r2SCAN+rVV10//rev-vdW-DF2 run on reaction Co(Me-amd)2* → Co(Me-amd)* + Me-amd* on Co(0001), Me-amd: N,N'-dimethylacetamidinate (remark: this method puts whole depositions too far uphill; its magnetic state may differ from rev-vdW-DF2's; may be bound too weakly, as this method favours another spin) finished: energy change of the surface reaction, each species adsorbed on its own = -0.25 eV